Calculated properties

| Compound | Space group | Method | Result |
|---|---|---|---|
| monoclinic TcHgAg<sub>2</sub>F<sub>8</sub> | P2/m, No. 10 | r²SCAN | mean atoms-in-molecules (AIM) charge on Ag 0.85 e; mean atoms-in-molecules (AIM) charge on Hg 1.29 e; mean atoms-in-molecules (AIM) charge on Tc 2.41 e; mean atoms-in-molecules (AIM) charge on F -0.67 e |
| Rb3TeO3F3 | R3 | r²SCAN | mean atoms-in-molecules (AIM) charge on Rb 0.90 e; mean atoms-in-molecules (AIM) charge on Te 3.43 e; mean atoms-in-molecules (AIM) charge on O -1.27 e; mean atoms-in-molecules (AIM) charge on F -0.77 e |
| monoclinic Pt<sub>2</sub>Ni<sub>5</sub>Fe<sub>2</sub> | C2/m, No. 12 | r²SCAN | mean atoms-in-molecules (AIM) charge on Fe 0.50 e; mean atoms-in-molecules (AIM) charge on Ni 0.03 e; mean atoms-in-molecules (AIM) charge on Pt -0.57 e |
| A15 Nb3Sn | Pm-3n | r²SCAN | mean atoms-in-molecules (AIM) charge on Nb 0.33 e; mean atoms-in-molecules (AIM) charge on Sn -0.98 e |
| tetragonal PdMgLaGe<sub>2</sub> | I-4m2, No. 119 | r²SCAN | mean atoms-in-molecules (AIM) charge on La 1.50 e; mean atoms-in-molecules (AIM) charge on Mg 1.58 e; mean atoms-in-molecules (AIM) charge on Pd -0.90 e; mean atoms-in-molecules (AIM) charge on Ge -1.08 e |
| cubic Ga<sub>7</sub>Sr<sub>8</sub> | P2<sub>1</sub>3, No. 198 | r²SCAN | mean atoms-in-molecules (AIM) charge on Sr 1.23 e; mean atoms-in-molecules (AIM) charge on Ga -1.39 e |
| rhombohedral InMg<sub>3</sub>Ba<sub>2</sub> | R-3m, No. 166 | r²SCAN | mean atoms-in-molecules (AIM) charge on Ba 0.97 e; mean atoms-in-molecules (AIM) charge on Mg -0.01 e; mean atoms-in-molecules (AIM) charge on In -1.93 e |
| trigonal Al<sub>2</sub>CuCo<sub>3</sub>Zr<sub>2</sub> | P3m1, No. 156 | r²SCAN | mean atoms-in-molecules (AIM) charge on Zr 1.53 e; mean atoms-in-molecules (AIM) charge on Co -1.46 e; mean atoms-in-molecules (AIM) charge on Cu -1.31 e; mean atoms-in-molecules (AIM) charge on Al 1.32 e |